Task: estimate the PET-OMAD-S (machine-learned potential) result for trigonal MgCd2ZnS4 [P3m1] (+1% biaxial strain in the (0001) plane).
Answer: energy relative to the unstrained cell 1.422 meV/atom and mean in-plane stress, positive in tension 0.996 GPa

Q: What does PET-OMat-S (machine-learned potential) give for tetragonal Mn3Co3Pt2 [P-4m2]?
A: The elastic constant C44 is 113.4 GPa.

Task: estimate the GGA-PBE result for orthorhombic PbSi4C4Sn [Imm2].
Answer: density 5.670 g/cm³, mean distance to the nearest neighbour 2.044 Å, lattice constant a 3.163 Å, lattice constant b 18.68 Å, lattice constant c 4.820 Å and mean distance from the Pb site to its 2 nearest neighbours 2.744 Å

Task: estimate the GGA-PBEsol result for ScTaPtZn [P4mm].
Answer: density of states within about 0.2 eV of the Fermi level 0.682 states/eV per atom and mean Fermi velocity 3.781 10⁵ m/s

Q: What does Tersoff (force field) give for lonsdaleite germanium (+0.8% uniaxial strain along [11-20])?
A: The lowest optical phonon at the zone centre (negative if imaginary) is 109.9 cm⁻¹.

Task: estimate the GGA-PBEsol result for tetragonal ordered W0.75Mo0.25O3 [I4mm] (+0.75% biaxial strain in the (100) plane).
Answer: calculated band gap 0.3 eV

Q: What does PET-OMAD-S (machine-learned potential) give for tetragonal HfAu2 [I4/mmm]?
A: The volume is 18 Å³/atom.

Task: estimate the GGA-PBEsol result for HfZrCN [P4/mmm] (at 3 GPa).
Answer: change in volume -1.115 %

Q: What does PET-MAD-S 1.6 (machine-learned potential) give for orthorhombic HfZrNb2O8 [Amm2] (-1% biaxial strain in the (001) plane)?
A: The volume is 11 Å³/atom.

Q: What does GGA-PBE give for trigonal ordered In0.5Ga0.5Sb [P3m1] (+2% uniaxial strain along [1-100], other dimensions held)?
A: The mean distance to the nearest neighbour is 2.758 Å, the shortest distance from In to its first shell of neighbours is 2.837 Å and the longest distance from In to its first shell of neighbours is 2.885 Å.

Q: What does GGA-PBEsol give for a free-standing 2D crystal of iron thiogallate (+2.25% biaxial strain in its plane) (remark: doubtful)?
A: The energy relative to the unstrained cell is 6.701 meV/atom.

Task: estimate the r²SCAN result for rhombohedral Co4Al3Si [R3] (+1.6% biaxial strain in the (0001) plane).
Answer: net moment 0.3 μB/atom

Q: What does rev-vdW-DF2 give for trigonal Sn2Zr2SSe7 [P3m1]?
A: The calculated smallest direct gap is 0.771 eV.

Task: estimate the DFT-LDA result for tetragonal Sr2TiMnO6 [P4/mmm] (+3% shear strain between [110] and [001]) (remark: not the ground state).
Answer: mean distance to the nearest neighbour 2.032 Å, shortest distance from O to its first shell of neighbours 1.844 Å and longest distance from O to its first shell of neighbours 1.939 Å

Task: estimate the r²SCAN result for In4BAsSb4 [R-3m].
Answer: energy of formation 0.2 eV/atom

Task: estimate the WC result for AuCu3-type YTl3 [Pm-3m].
Answer: mean Fermi velocity 7.200 10⁵ m/s